Simulation summary

Cs4Mg2Cd2Sb3As (Fmm2) (at 1 GPa) was studied in hybrid DFT (HSE06), where its calculated band gap equals 0.87 eV.

Within DFT (PBEsol), Sn₂Hg₂Sr₃ (Immm, #71) (on the lattice of Sr3Zn2Sn2) is found to have a calculated band gap of 0.00 eV.

CrNb₃C₂N₂ (P3m1, #156) (spins alternating (0001) planes) was studied in DFT (r2SCAN), where its calculated band gap equals 0.00 eV.

InLuC₃N₆ (R3, #146) was studied in hybrid DFT (HSE06), where its calculated band gap equals 3.75 eV.

C2N2S (Pbca) (+1% biaxial strain in the (100) plane) was studied in GW (G₀W₀@PBE), where its calculated band gap equals 6.79 eV.

Within hybrid DFT (HSE06), Al₄Ru₅Ti (P4/mmm, #123) (at 5 GPa) is found to have a calculated band gap of 0.00 eV.

Within DFT (PBEsol), MnAg2Sn (Fm-3m) is found to have a calculated band gap of 0.00 eV.

C₇H₆FN₃O₄S₂ (P1, #1) (+2.4% biaxial strain in the (001) plane) was studied in B1WC, where its calculated band gap equals 4.70 eV.

PtNiTe₁₀ (C2/m, #12) was studied in HISS, where its calculated band gap equals 0.00 eV.

C₄H₃OsO₄P (Cc, #9) was studied in r2SCAN+D3(BJ), where its calculated band gap equals 3.33 eV.

ordered Al₀.₂₅Ga₀.₇₅P (P3m1, #156) was studied in DFT (PBEsol), where its calculated band gap equals 1.35 eV.

SrLi₂GeSe₄ (I-42m, #121) (at 2 GPa) was studied in LDA (VWN), where its calculated band gap equals 1.12 eV.